DFT results

Q: What does r²SCAN+rVV10 give for Ca3Y3MnSe8 (R-3m, No. 166)?
A: The mean Ca Bader volume is 13.6 Å³, the mean Y Bader volume is 15.3 Å³, the mean Mn Bader volume is 13.1 Å³ and the mean Se Bader volume is 35.5 Å³.

Task: estimate the r²SCAN+U result for AgCu2IrCl8 (P-1, No. 2).
Answer: mean Ag Bader volume 18.6 Å³, mean Cu Bader volume 13.8 Å³, mean Ir Bader volume 14.2 Å³ and mean Cl Bader volume 26.4 Å³

Task: estimate the r2SCAN result for CaSc(BO3)2 (R-3, No. 148).
Answer: mean Ca Bader volume 11.9 Å³, mean Sc Bader volume 8.4 Å³, mean B Bader volume 1.5 Å³ and mean O Bader volume 15.0 Å³

Task: estimate the r²SCAN+U+rVV10 result for CoMn2O6 (P-31m, No. 162).
Answer: mean Co Bader volume 6.8 Å³, mean Mn Bader volume 6.8 Å³ and mean O Bader volume 12.0 Å³

Q: What does r²SCAN+U give for Mn5Cr4O12 (P-1)?
A: The mean Mn Bader volume is 10.3 Å³, the mean Cr Bader volume is 7.7 Å³ and the mean O Bader volume is 12.2 Å³.

Task: estimate the r2SCAN result for DyRu2Zn20 (Fd-3m, No. 227).
Answer: mean Dy Bader volume 16.6 Å³, mean Ru Bader volume 17.1 Å³ and mean Zn Bader volume 14.8 Å³

Task: estimate the r2SCAN result for Ca4CuZn3 (Pmm2, No. 25).
Answer: mean Ca Bader volume 16.9 Å³, mean Cu Bader volume 33.0 Å³ and mean Zn Bader volume 34.7 Å³

Task: estimate the r2SCAN result for Ga2SiS (I-42d, No. 122).
Answer: mean Ga Bader volume 17.8 Å³, mean Si Bader volume 23.6 Å³ and mean S Bader volume 26.8 Å³

Q: What does r2SCAN give for Cu2FeSnS4 (P-42m, No. 111)?
A: The mean Cu Bader volume is 13.8 Å³, the mean Fe Bader volume is 13.0 Å³, the mean Sn Bader volume is 18.9 Å³ and the mean S Bader volume is 24.5 Å³.

Task: estimate the r2SCAN result for LaMg4Ag2 (P42/mnm).
Answer: mean La Bader volume 26.7 Å³, mean Mg Bader volume 10.0 Å³ and mean Ag Bader volume 47.1 Å³

Q: What does r2SCAN give for CaCo3Si2 (P6/mmm, No. 191)?
A: The mean Ca Bader volume is 12.2 Å³, the mean Co Bader volume is 14.3 Å³ and the mean Si Bader volume is 13.1 Å³.

Q: What does r2SCAN give for Ta3Se4 (C2/m, No. 12)?
A: The mean Ta Bader volume is 14.8 Å³ and the mean Se Bader volume is 23.7 Å³.

Task: estimate the r2SCAN result for Cs2GeO3 (P2_1/c, No. 14).
Answer: mean Cs Bader volume 35.9 Å³, mean Ge Bader volume 8.5 Å³ and mean O Bader volume 18.4 Å³

Q: What does r2SCAN give for BaCa5Mg4 (P4/mmm)?
A: The mean Ba Bader volume is 46.3 Å³, the mean Ca Bader volume is 23.9 Å³ and the mean Mg Bader volume is 47.7 Å³.

Task: estimate the r2SCAN result for Cu11Ga (Cmmm, No. 65).
Answer: mean Cu Bader volume 11.6 Å³ and mean Ga Bader volume 12.5 Å³

Task: estimate the r2SCAN result for Mg6MnPt5 (Immm).
Answer: mean Mg Bader volume 5.3 Å³, mean Mn Bader volume 16.8 Å³ and mean Pt Bader volume 28.2 Å³

Task: estimate the r²SCAN+U result for Ba2Mo2F11 (P32).
Answer: mean Ba Bader volume 25.5 Å³, mean Mo Bader volume 11.8 Å³ and mean F Bader volume 15.1 Å³

Task: estimate the r2SCAN result for Ca2Cu4AlGe3 (P-4m2).
Answer: mean Ca Bader volume 13.4 Å³, mean Cu Bader volume 17.3 Å³, mean Al Bader volume 10.9 Å³ and mean Ge Bader volume 21.3 Å³

Task: estimate the r²SCAN+rVV10 result for In2GaBi (P2_1/m, No. 11).
Answer: mean In Bader volume 25.6 Å³, mean Ga Bader volume 20.6 Å³ and mean Bi Bader volume 32.2 Å³

Q: What does r2SCAN give for Ba4SrSb3O12 (Im-3m, No. 229)?
A: The mean Ba Bader volume is 23.3 Å³, the mean Sr Bader volume is 14.1 Å³, the mean Sb Bader volume is 10.0 Å³ and the mean O Bader volume is 14.1 Å³.

Q: What does r2SCAN give for V2Pd9Ga (P4/mmm, No. 123)?
A: The mean V Bader volume is 10.0 Å³, the mean Pd Bader volume is 15.8 Å³ and the mean Ga Bader volume is 12.2 Å³.

Task: estimate the r2SCAN result for Y2RhIr3Ge4 (P-4m2, No. 115).
Answer: mean Y Bader volume 15.1 Å³, mean Rh Bader volume 18.8 Å³, mean Ir Bader volume 23.1 Å³ and mean Ge Bader volume 14.7 Å³

Q: What does r2SCAN give for Ti3VAl2 (Cmmm, No. 65)?
A: The mean Ti Bader volume is 12.8 Å³, the mean V Bader volume is 16.8 Å³ and the mean Al Bader volume is 19.9 Å³.

Task: estimate the r2SCAN result for Pd5Si (C2/m, No. 12).
Answer: mean Pd Bader volume 15.4 Å³ and mean Si Bader volume 10.3 Å³

Q: What does r2SCAN give for TlLaCr2O8 (P4/nnc, No. 126)?
A: The mean Tl Bader volume is 30.3 Å³, the mean La Bader volume is 18.0 Å³, the mean Cr Bader volume is 7.0 Å³ and the mean O Bader volume is 15.2 Å³.

Task: estimate the r2SCAN result for Sr2(Se2O5)(SeO3) (P-1, No. 2).
Answer: mean Sr Bader volume 16.9 Å³, mean Se Bader volume 17.5 Å³ and mean O Bader volume 16.5 Å³

Q: What does r²SCAN+rVV10 give for Na3Tl3HgCl8 (R-3m, No. 166)?
A: The mean Na Bader volume is 9.2 Å³, the mean Tl Bader volume is 31.2 Å³, the mean Hg Bader volume is 19.9 Å³ and the mean Cl Bader volume is 32.4 Å³.

Task: estimate the r2SCAN result for Ag3In(IO3)6 (P-1).
Answer: mean Ag Bader volume 21.0 Å³, mean In Bader volume 11.5 Å³, mean I Bader volume 15.9 Å³ and mean O Bader volume 14.9 Å³

Task: estimate the r2SCAN result for Ca2ScHfO6 (P2_1/c, No. 14).
Answer: mean Ca Bader volume 11.7 Å³, mean Sc Bader volume 8.2 Å³, mean Hf Bader volume 9.8 Å³ and mean O Bader volume 14.2 Å³

Task: estimate the r2SCAN result for podlesnoite (BaCa2(CO3)2F2).
Answer: mean Ba Bader volume 24.4 Å³, mean Ca Bader volume 11.4 Å³, mean C Bader volume 2.8 Å³, mean O Bader volume 14.6 Å³ and mean F Bader volume 15.6 Å³

Q: What does r²SCAN+U give for BaMg30MnO32 (P4/mmm)?
A: The mean Ba Bader volume is 18.1 Å³, the mean Mg Bader volume is 4.6 Å³, the mean Mn Bader volume is 9.1 Å³ and the mean O Bader volume is 14.4 Å³.

Q: What does r2SCAN give for Ag2Zn5Ga5 (C2/m, No. 12)?
A: The mean Ag Bader volume is 18.9 Å³, the mean Zn Bader volume is 14.9 Å³ and the mean Ga Bader volume is 17.5 Å³.